According to ωB97X-D3(BJ), gaseous WO2(NMe2)2⁻ (doublet, anion of: bis(dimethylamido)dioxotungsten) has a Hirshfeld charge on W of 0.59 e, a net charge on each O atom from Hirshfeld population analysis of -0.50 e, a Hirshfeld partial charge on each N(CH3)2 ligand of -0.30 e, a W Hirshfeld spin population of 0.76, an integrated spin density on each O atom (Hirshfeld partitioning) of 0.03 and an integrated Hirshfeld spin density on each dimethylamido ligand of 0.09.
At the ωB97X-D3(BJ) level, gaseous WF2Cl2⁺ (doublet, cation of: dichlorodifluorotungsten) shows a Hirshfeld charge on W of 0.95 e, a net charge on each F atom from Hirshfeld population analysis of -0.08 e, a net charge on each Cl atom from Hirshfeld population analysis of 0.11 e, a W Hirshfeld spin population of 0.73, an integrated spin density on each F atom (Hirshfeld partitioning) of 0.03 and an integrated spin density on each Cl atom (Hirshfeld partitioning) of 0.11.